Simulation summary

formula; space group; system; experiment; theory; remark; result
Sn2BiTaO6; R-3; -; -; PBEsol; -; lowest optical phonon at the zone centre (negative if imaginary) 46.70 cm⁻¹
AlAsO4; I-4; -; AlAsO4 (trigonal, P3121): refractive index 1.596 (at 589.6 nm); PBE; -; "lowest optical phonon at the zone centre (negative if imaginary) 133.5 cm⁻¹; mean electronic relative permittivity 2.416; long-wavelength refractive index (mean over directions) 1.554; birefringence (extraordinary less ordinary index) 0.013"
Ga6N5P; Cm; -; -; MACE-MPA-0 (machine-learned potential); -; lowest optical phonon at the zone centre (negative if imaginary) 93.93 cm⁻¹
ordered WZrS2.5Se1.5; P3m1; -; -; GFN1-xTB (tight binding); doubtful: it relaxed to a cell whose proportions differ from the given one's by over 8%; lowest optical phonon at the zone centre (negative if imaginary) 11.30 cm⁻¹
Mg2AsI; R3m; -3% (0001) biaxial strain; -; PBEsol; -; lowest optical phonon at the zone centre (negative if imaginary) 33.79 cm⁻¹
platinum disulphide; P-3m1; ε_biax = +1.6% in the (0001) plane, all other strains zero; -; PET-MAD-S 1.6+D3(BJ) (machine-learned potential); doubtful: it relaxed to a cell whose proportions differ from the given one's by over 8%; lowest optical phonon at the zone centre (negative if imaginary) 298.4 cm⁻¹
TaAl2; Fm-3m; -; -; PBE; -; lowest optical phonon at the zone centre (negative if imaginary) 228.0 cm⁻¹
CsAu3Se2; P-3m1; -; -; PBEsol; -; "lowest optical phonon at the zone centre (negative if imaginary) 35.48 cm⁻¹; mean electronic relative permittivity 6.808; long-wavelength refractive index (mean over directions) 2.609"
gallium monoselenide; -; 2D slab, ΔL/L_0 = +3% along the in-plane direction orthogonal to a shortest lattice vector, other dimensions clamped; -; r²SCAN+D3(BJ)-ATM; -; lowest optical phonon at the zone centre (negative if imaginary) 57.09 cm⁻¹
B20 cobalt monosilicide; -; -3% (001) biaxial strain; -; PBEsol; -; lowest optical phonon at the zone centre (negative if imaginary) 204.3 cm⁻¹
Ca3Mg; Fm-3m; -; -; PBE; -; lowest optical phonon at the zone centre (negative if imaginary) 116.4 cm⁻¹
Si3C5; P-43m; ε_biax = -2.25% in the (001) plane, all other strains zero; -; GFN1-xTB (tight binding); -; lowest optical phonon at the zone centre (negative if imaginary) 353.0 cm⁻¹